DFT results

When Al_Si-C_N in beta-silicon nitride (charge q = 0, host site N (CN 3, d(N–Si) = 1.73 Å)) is calculated with r2SCAN (remark: such values missed their lab check), the N 1s initial-state CLS (binding-energy scale, perfect-crystal reference) of one atom at a distance of 2.1 Å from the defect centre is -1.05 eV, the N 1s initial-state CLS (binding-energy scale, perfect-crystal reference) of one atom at a distance of 2.2 Å from the defect centre is 2.65 eV, the N 1s initial-state CLS (binding-energy scale, perfect-crystal reference) of one atom at a distance of 2.3 Å from the defect centre is -1.00 eV, the initial-state Si 2p core-level shift (CLS) in binding energy vs. pristine bulk, mean over 2 atoms 2.4 Å from the defect centre is -0.21 eV, the N 1s initial-state CLS (binding-energy scale, perfect-crystal reference) of one atom at a distance of 2.5 Å from the defect centre is -0.86 eV and the Si 2p initial-state CLS (binding-energy scale, perfect-crystal reference) of one atom at a distance of 2.7 Å from the defect centre is 0.16 eV.